Task: estimate the ωB97X-D3(BJ) result for the reactant complex of the gas-phase ligand exchange RhCl3 + Al(N(CH3)2)3 → Rh(N(CH3)2)Cl2 + Al(N(CH3)2)2Cl (singlet).
Answer: r_Rh–Cl (bond cleaved in the reaction) 2.26 angstrom, Mayer bond order (MBO) of the Rh–Cl bond cleaved during the reaction 0.94, r_Al–N (bond cleaved in the reaction) 1.81 angstrom, Mayer bond order (MBO) of the Al–N bond cleaved during the reaction 1.06, r_Rh–N (bond formed during the reaction) 2.37 angstrom and Mayer bond order of the Rh–N bond formed in the reaction 0.25

Q: What does ωB97M-V/SMD//B3LYP-D4 with no outer waters give for the aqueous [Pt(C3H2O4)(OH)2(H2O)2] complex (octahedral, singlet, ligand bound by 2 carboxyl O; ligand, in any protonation state: malonate)?
A: The Pt charge in Knizia's intrinsic atomic orbital scheme is 1.74 e, the q_IAO(malonate) is -1.24 e, the IAO group charge averaged over the water ligands is 0.23 e, the average IAO charge per hydroxide ligand is -0.48 e and the partial charge on the most positive H atom from intrinsic atomic orbital analysis is 0.457 e.

Q: What does GGA-PBEsol give for polar orthorhombic Hf0.5Zr0.5O2 (space group Pca2_1) with 6.25% of the cations replaced by Y and 3.12% of the anions replaced by H (zero stress, single Hf15Zr15Y2O62H2 SQS cell, homogeneous polarization switching with polar and spacer layers interchanged) (remark: not checked against measurements)?
A: The relative energy of the reversed state (initial state = 0, dopants not redistributed) is 23.3 meV per formula unit and the P_s along c (ΔP/2) is 51.4 μC cm⁻².

Task: estimate the HISS result for C_O-H complex near the a-HfO2/a-InGaZnO4 interface (a-InGaZnO4 side of interface 2, d = 1.0 Å) (remark: one site in one model; not checked against measurements).
Answer: H binding energy at fixed charge state q = 0 (free-atom reference, positive = bound) 2.54 eV and H binding energy at fixed charge state q = -1 (free-atom reference, positive = bound) 3.77 eV

Q: What does RPBE give for Ru solute at the Σ17(410)[001] STGB in fcc Cu (with 1.26 solute atoms per square nanometre) (remark: the same calculation in r2SCAN missed its lab check)?
A: The energy change on moving the solute from its most stable bulk Cu site to the most stable segregation site (negative if bound) is -0.04 eV.

Task: estimate the harmonic transition-state theory on optB88-vdW//rev-vdW-DF2 result for the dissociation of Mo(NH2)(PF3)2* into Mo(NH2)(PF3)* and PF3* on Mo/N-terminated β-Mo2N(001) (remark: the same calculation in rev-vdW-DF2 missed its lab check on barriers; an earlier saddle may be higher; only an estimate, as no saddle converged).
Answer: log10 k_fwd (s⁻¹) at 200 °C 11.5, log10 k_fwd (s⁻¹) at 300 °C 11.9, log10 k_fwd (s⁻¹) at 400 °C 12.2 and log₁₀(k_−1/s⁻¹), reverse step, per site with θ = 1 for each reacting adsorbate, T = 300 °C 11.2

Task: estimate the DFT-LDA result for zinc blende AlN with C on 2.08% of the anion sites and O on 2.08% of the anion sites (no external stress, supercell composition Al48CN46O) (remark: not checked against measurements).
Answer: lattice constant a 4.347 angstrom

Q: What does DD-PBE0 on HSE06 geometries give for the Sn–vacancy complex (Sn(Ga)–Va(Ga)) in GaN (charge 0, spin 1, about Cs symmetry, nucleus: Ga with 4 N at 1.93 to 1.95 Å, 1.93 Å from the atom with the most spin, mean of 2 alike) (remark: the isotropic part lacks core polarization)?
A: The isotropic hyperfine parameter a(⁶⁹Ga) is -50.4 MHz and the Ga-69 dipolar hyperfine constant A_dip (A∥ = A_iso + 2A_dip) is 0.46 MHz.

Task: estimate the r2SCAN+rVV10 + harmonic transition-state theory on rescaled r2SCAN geometries and vibrations result for interstitial O (O(i)) diffusion in Ti2CN (I41/amd) (stable site: O in place of N, N pushed out, slowest path inside the (001) plane) (remark: not checked against measurements; the lowest interstitial has a host atom off its site, which may take a high barrier to reach; in the undisturbed crystal it would dissolve less, bind to vacancies much more strongly and perhaps move faster; most of the impurity would be trapped at vacancies, so a measured diffusivity would be lower; reaching this path from the most stable site may cost more).
Answer: log₁₀ D (D in m²/s) at 100 °C -31.7, log₁₀ D (D in m²/s) at 400 °C -21.1, log₁₀ D (D in m²/s) at 800 °C -16.2, diffusion activation energy Q (from the slope of the Arrhenius plot at 400 °C) 1.76 eV and log10 of the diffusion pre-exponential factor D_0 (m²/s) at 400 °C -7.9

Task: estimate the harmonic transition-state theory on r2SCAN+rVV10//rev-vdW-DF2 result for the reaction AlI3* → AlI2* + I* on Al/Ir-terminated IrAl(110) precovered with 4.9 I per nm² (1.02 nm² cell) (remark: the same calculation in rev-vdW-DF2 missed its lab check on clean surfaces' barriers; may be too fast, as any rise to the separated fragments isn't counted).
Answer: log10 k_fwd (s⁻¹) at 200 °C 7.4, log10 k_fwd (s⁻¹) at 300 °C 8.3 and log10 k_fwd (s⁻¹) at 400 °C 9.0

Task: estimate the HSE06//r2SCAN+rVV10 result for the reaction O(surface) + H2S(g) → S(surface) + H2O(g) on initially bare amorphous Al2O3, after replacing 5.4 O per nm² by S (1.11 nm² cell) (remark: not checked against measurements; a rebuilt layer, which a real surface needn't reach; one patch of a glass that a learned potential made).
Answer: mean energy of reaction for building up this coverage from zero 0.52 eV and average reaction energy from 2.7 per nm² to this coverage 0.80 eV

Q: What does HISS give for a Si vacancy near the interface of SiO2 on the polar faces of 4H-SiC (model 3) (0.6 Å into the 4H-SiC from interface 1, the Si face, (0001), of 4H-SiC against SiO2, at a site bonded to 3 C + 1 O, Fermi level at the VBM of 4H-SiC, against Si) (remark: one site in one model; not checked against measurements)?
A: The E_form(q = -1) is 10.35 eV.

Q: What does harmonic transition-state theory on rev-vdW-DF2 give for CH3CCHCCH* → CH2CCHCCH* + H* on the Sc/Si-terminated ScSi(010) surface (lattice constants c < a < b) (remark: this method missed its lab check on barriers)?
A: The log10 k_fwd (s⁻¹) at 200 °C is 5.6, the log10 k_fwd (s⁻¹) at 300 °C is 6.8, the log10 k_fwd (s⁻¹) at 400 °C is 7.6 and the log₁₀(k_−1/s⁻¹), reverse step, per site with θ = 1 for each reacting adsorbate, T = 300 °C is 7.0.

Q: What does r2SCAN + Landauer transport give for NiAl (CsCl structure) Σ3 (111)[1-10] STGB containing W substituted for Al (with 1.76 solute atoms per square nanometre) (remark: this method missed its lab check on pure metals' clean boundaries; may not be converged)?
A: The change in specific resistance relative to the clean grain boundary is 0.649 fΩ m², the resistance–area product (RA) is 1.35 fΩ m², the R̄ is 59.3 % and the specific Landauer conductance (per unit area) is 0.4398 ×10¹⁵ S/m².

Q: What does rev-vdW-DF2 give for the band of the rock of CH3 bonded to C (mixed with the wag of CH2 bonded to C and three Mo; C-C stretch of CH3 bonded to C; the higher in wavenumber of 2 such; one mode per cell) at the reacting site before the step Et* + H* → C2H6 (earlier: C2H6 dissociates at a bond to H) on adsorbate-free Mo(110) (simulation cell of 1.1 nm²) (remark: not checked against measurements)?
A: The absolute IR intensity A per cell (E-field perpendicular to the surface) is 0.0 km/mol.

Q: What does r2SCAN ΔSCF on r2SCAN+rVV10 geometries give for an O atom (bonded to H and C, and to Hf of the surface; donating an H bond to O) of intact adsorbed EtOH on HfO2(001) (monoclinic, hydroxylated, bridging OH at 7.6 nm⁻²) (0.95 nm⁻² coverage) (remark: its lab check passed, but had no case like this)?
A: The E_B(O 1s) (adsorbate-free surface E_vac = 0, calibrated to one experimental line) is 538.52 eV, the E_B(O 1s) − E_B(substrate O 1s) is 3.22 eV, the O 1s core-level shift excluding final-state screening, relative to the same line of the substrate is 1.85 eV and the final-state term of ΔE_B(O 1s) relative to the substrate peak is 1.37 eV.